Computed values

Formula	System	Theory	Remark	Result
bare C54-phase TiSi$_{2}$(001)	surface Ti atom (bonded to 10 Si, and to C of the adsorbate; 2.1 Å below the adsorbate-free surface's top heavy atom) beside reacted CF (split into C (on Si and Ti) and F (on Ti)), coverage 0.64 per nm²	r2SCAN+rVV10	the thin slab distorts; the surface is metastable, as it has a lower form; other products may be lower	shortest bond length Ti-Si 2.64 Å; longest bond length Ti-Si 2.77 Å; bond length Ti-C (to the adsorbate) 2.47 Å
amorphous In-Ga-Zn-O (In:Ga:Zn = 2:3:1)	In atom (bonded to 6 O; 3.92 Å from the defect) at an O vacancy holding one H (charge -1; as H on metal; the missing O was bonded to 1 In, 1 Ga and 2 Zn; nearest metals Zn at 1.8 Å, Zn at 1.9 Å, Ga at 2.1 Å, In at 2.4 Å and In at 3.4 Å)	r²SCAN	such values missed their lab check, which had only other elements; a learned potential made the glass; metals trap two of the electrons, and in HSE06 such forms are almost never as stable as charge +1; the sign means little, as η is near 1	quadrupole coupling C_Q of ¹¹⁵In -286 MHz; field-gradient asymmetry η 0.90